Simulation summary

| formula | case | functional | remark | maximum Gibbs energy rise from the reactants or any minimum to a later transition state at 25 °C [kJ mol⁻¹] |
|---|---|---|---|---|
| Si–N bond-breaking reaction between H2PO4⁻ and a cluster mimicking silicon nitride (Si(NHSiH3)2(NH2)-NH2) under aqueous conditions | 3 additional explicit waters, etchant concentration 1 mol/L, associative mechanism, alternative to the lowest-energy path located | ωB97M-V/SMD//B3LYP-D4 | this method missed its lab check; ωB97M-V's Si-N barriers are far below those from measured etch rates | 33.5 |